First-principles data

CH₃C(CH)N(ads) → CH₃C(C)N(ads) + H(ads) on the Mo(321) surface
functional: RPBE//rev-vdW-DF2
activation barrier relative to the adsorbed reactant: 0.72 eV

dissociation of CHCHCHCHC* into CCHCHCHC* and H* on Si-terminated hexagonal MoSi₂(101̄1)
functional: rev-vdW-DF2
remark: this method missed its lab check
activation barrier relative to the adsorbed reactant: 1.86 eV

reaction Ti(N(CH3)2)4* → Ti(N(CH3)2)3* + N(CH3)2* on Si-terminated C54-TiSi2(111) precovered with 17.6 Ti per nm², lateral cell area: 1.82 nm²
functional: rev-vdW-DF2
remark: this method missed its lab check on clean surfaces' barriers; the program warned about an electronic state; the barrier may be too high, as the path starts above the reactants' lowest state
activation barrier relative to the adsorbed reactant: 0.31 eV

cleavage of hydrogen from surface-bound CH₃CCH₂, with CH₃CCH and H both staying adsorbed, on Al₃Ti(110) terminated by aluminum
functional: r2SCAN+rVV10//rev-vdW-DF2
remark: the same calculation in rev-vdW-DF2 missed its lab check
activation barrier relative to the adsorbed reactant: 0.52 eV

dissociation of adsorbed H₂ into 2 H adatoms on Rh(111) with CO preadsorbed at 9.9 nm⁻², lateral cell area: 1.01 nm²
functional: RPBE//rev-vdW-DF2
remark: the reactant is unbound in this method, so this means little
activation barrier relative to the adsorbed reactant: 0.11 eV

cyclo[CH₂CH₂CH₂CH₂CH₂]* -> cyclo[CH₂CH₂CH₂CH₂CH]* + H* on Si-terminated CoSi₂(111)
functional: r2SCAN+rVV10//rev-vdW-DF2
remark: the same calculation in rev-vdW-DF2 missed its lab check
activation barrier relative to the adsorbed reactant: 0.92 eV
saddle-point energy with respect to the gaseous reactant: 0.51 eV

the reaction H2* → 2 H* on Ru(0001) precovered with 9.8 CO per nm², 1.02 nm² cell
functional: r2SCAN+rVV10//rev-vdW-DF2
remark: the same calculation in rev-vdW-DF2 missed its lab check on clean surfaces' barriers
activation barrier relative to the adsorbed reactant: 0.06 eV
reverse barrier height, E_b,rev, from products at infinite separation on the surface: 0.72 eV
saddle-point energy with respect to the gaseous reactant: -0.43 eV
difference in gas-referenced transition-state energy between the covered and clean surfaces (covered − clean): 0.24 eV

the reaction Mo(NH3)F6* → MoF6* + NH3* on Mo/N-terminated β-Mo2N(001)
functional: RPBE//rev-vdW-DF2
activation barrier relative to the adsorbed reactant: 0.84 eV